Calculated properties

Gd4O2N2Se [R-3m] by r2SCAN → volume 17 Å³ per atom
LaOsSi [P4/nmm] by r2SCAN+rVV10 → volume 21 Å³ per atom